With GGA-PBEsol, we obtain for CaZnSn (C2/m) an E$_{form}$ of -0.49 eV/atom.

With PET-OMat-S (machine-learned potential), we obtain for TiIrPtAu (Pmmm) (remark: without LO-TO splitting) a highest phonon wavenumber at q = 0 (without LO–TO splitting) of 189 cm-1.

Calculations on BeLi2Cl4 (I-42m) (on the lattice of BeLi2Br4) with r²SCAN (remark: without LO-TO splitting) yield a highest phonon wavenumber at q = 0 (without LO–TO splitting) of 498 cm-1.

Calculations on BaSrPtBr (P2$_{1}$/m) with OFR2 yield a N(E) within ~0.2 eV of E$_{F}$ of 0.397 states/eV per atom.

Calculations on ZnGa$_{2}$GeO$_{6}$ (P$\bar{3}$m1) with PET-MAD-S 1.6+D3(BJ) (machine-learned potential) (remark: without LO-TO splitting) yield a highest phonon wavenumber at q = 0 (without LO–TO splitting) of 792 cm-1.

With HISS, we obtain for ordered W$_{0.5}$Mo$_{1.5}$Nb (P4/mmm) a N(E) within ~0.2 eV of E$_{F}$ of 0.368 states/eV per atom.

With HSE, we obtain for zirconium monosilicide (Pm$\bar{3}$m) (remark: doubtful: it includes the strain energy of another functional's geometry) an E$_{form}$ of -0.30 eV/atom. Measurements on ZrSi (FeB type, Pnma) find a formation enthalpy of -37 kcal/mol (298 K).

Calculations on SrSnO3 (Cmcm) with HSE06+BSE yield an index of refraction n at a wavelength of 589 nm accounting for electron-hole attraction of 2.043.

With vdW-DF-cx, we obtain for Ti3TaN (Pm-3m) a N(E) within ~0.2 eV of E$_{F}$ of 0.566 states/eV per atom, a Hill-averaged shear modulus G$_{H}$ of 97.49 GPa, a Young's modulus (Voigt–Reuss–Hill average) of 249.9 GPa, an elastic stiffness c11 of 290.2 GPa, an elastic stiffness c12 of 140.9 GPa and an elastic stiffness c44 of 116.5 GPa.

Calculations on Li$_{7}$O$_{2}$Cl$_{3}$ (I4/mmm) with DD-RSH-CAM yield a calculated minimum vertical band gap of 9.013 eV.

Calculations on NiCu (Pmma) (on the lattice of PtCu) with AM05 yield a N(E) within ~0.2 eV of E$_{F}$ of 1.633 states/eV per atom, a mean Fermi velocity ⟨v$_{F}$⟩ of 1.574 10⁵ m/s, an electron spin polarization in an energy window around E$_{F}$ of -67.22 % and a largest local magnetic moment (spin contribution) of 0.369 Bohr magnetons.

Calculations on La$_{2}$VNiO$_{6}$ (R$\bar{3}$) with GGA-PBEsol (remark: not the ground state) yield a N(E) within ~0.2 eV of E$_{F}$ of 0.563 states/eV per atom, an electron spin polarization in an energy window around E$_{F}$ of 46.85 %, a Hill-averaged shear modulus G$_{H}$ of 55.59 GPa, a Young's modulus (Voigt–Reuss–Hill average) of 151.2 GPa, an elastic stiffness c11 of 268.7 GPa and an elastic stiffness c12 of 153.8 GPa.

Calculations on CuAg$_{3}$ (Pm$\bar{3}$m) with r²SCAN yield a volume of 15.9 Å3/atom.

With r²SCAN, we obtain for ZrOSe (P4/nmm) (on the lattice of ZrOS) an average nearest-neighbor distance of 2.376 Å and an average of the 13 shortest interatomic distances from the Se site of 2.924 Å.

Calculations on HfPdNi$_{2}$Ge$_{2}$ (P4mm) (under biaxial strain of +2% in the (001) plane) with LDA yield a N(E) within ~0.2 eV of E$_{F}$ of 0.921 states/eV per atom, an E(ε) − E(0) of 4.408 meV per atom and a mean in-plane stress σ$_{∥}$ (positive = tensile) of 2.597 GPa.

With rSCAN, we obtain for MoPtAl$_{2}$ (P4/mmm) a N(E) within ~0.2 eV of E$_{F}$ of 0.653 states/eV per atom and a mean Fermi velocity ⟨v$_{F}$⟩ of 3.516 10⁵ m/s.